DFT results

a search for hops corrected in HSE06 (with a learned potential, which alone relaxed some or all structures) gives hexagonal InFeO$_{3}$ (ion: O, by: vacancy, directions: 1) (remark: here with no correction for the supercell's size) an E$_{m}$(V_O) along the lowest-barrier path (HSE06) of 1.19 eV.
HSE06 (on a learned potential's structures, which DFT didn't relax again where its forces were small, with any size correction from that potential's own relaxations, and in HSE06's lattice) predicts that LiNbO3-type ZnSnO3 in R3c has an E$_{m}$(V_O) along the lowest-barrier path (HSE06) of 0.90 eV.
HSE06 (on a learned potential's structures, which DFT didn't relax again where its forces were small, with any size correction from that potential's own relaxations, and in HSE06's lattice) predicts that rutile SnO2 in P42/mnm has an E$_{m}$(V_O) along the lowest-barrier path (HSE06) of 1.43 eV.
a search for hops corrected in HSE06 (with a learned potential, which alone relaxed some or all structures) gives N-Nb2O5 in C2/m (remark: here with no correction for the supercell's size) an E$_{m}$(V_O) along the lowest-barrier path (HSE06) of 0.80 eV.
a search for hops corrected in HSE06 (with a learned potential, which alone relaxed some or all structures) predicts that rhombohedral Lu$_{6}$WO$_{12}$ (lutetium tungsten oxide) in R-3, no. 148 (remark: here with no correction for the supercell's size) has an E$_{m}$(V_O) along the lowest-barrier path (HSE06) of 1.04 eV.
a search for hops corrected in HSE06 (with a learned potential, which alone relaxed some or all structures) predicts that MgMnO3 in R-3 has an E$_{m}$(V_O) along the lowest-barrier path (HSE06) of 1.37 eV.
HSE06 (on a learned potential's structures, which DFT didn't relax again where its forces were small, with any size correction from that potential's own relaxations, and in HSE06's lattice) gives Bi2MgO6 in P42/mnm an E$_{m}$(V_O) along the lowest-barrier path (HSE06) of 0.85 eV.
a search for hops corrected in HSE06 (with a learned potential, which alone relaxed some or all structures) predicts that orthorhombic Ti$_{3}$Sn$_{2}$O$_{10}$ (titanium tin oxide) in Cmm2, no. 35 has an E$_{m}$(V_O) along the lowest-barrier path (HSE06) of 1.19 eV.
HSE06 (on a learned potential's structures, which DFT didn't relax again where its forces were small, with any size correction from that potential's own relaxations, and in HSE06's lattice) gives perovskite sodium antimonate in Pnma, no. 62 (remark: here with no correction for the supercell's size) an E$_{m}$(V_O) along the lowest-barrier path (HSE06) of 0.80 eV.
a search for hops corrected in HSE06 (with a learned potential, which alone relaxed some or all structures) predicts that orthorhombic Zn$_{2}$Ni$_{11}$O$_{13}$ (zinc nickel oxide) in Immm, no. 71 (remark: here with no correction for the supercell's size) has an E$_{m}$(V_O) along the lowest-barrier path (HSE06) of 2.06 eV.
a search for hops corrected in HSE06 (with a learned potential, which alone relaxed some or all structures) gives Bi2NiO6 in P42/mnm (ion: O, by: vacancy, directions: 1) (remark: here with no correction for the supercell's size) an E$_{m}$(V_O) along the lowest-barrier path (HSE06) of 0.91 eV.
HSE06 (on a learned potential's structures, which DFT didn't relax again where its forces were small, with any size correction from that potential's own relaxations, and in HSE06's lattice) predicts that defect spinel Ti$_{3}$Zn$_{2}$O$_{8}$ (remark: here with no correction for the supercell's size) has an E$_{m}$(V_O) along the lowest-barrier path (HSE06) of 0.82 eV.
a search for hops corrected in HSE06 (with a learned potential, which alone relaxed some or all structures) predicts that triclinic Dy$_{2}$HfO$_{5}$ (dysprosium hafnium oxide) in P-1, no. 2 (ion: O, by: vacancy, directions: 1) (remark: here with no correction for the supercell's size) has an E$_{m}$(V_O) along the lowest-barrier path (HSE06) of 1.03 eV.
HSE06 (on a learned potential's structures, which DFT didn't relax again where its forces were small, with any size correction from that potential's own relaxations, and in HSE06's lattice) gives ZnSb2O6 in P42/mnm (remark: here with no correction for the supercell's size) an E$_{m}$(V_O) along the lowest-barrier path (HSE06) of 1.20 eV.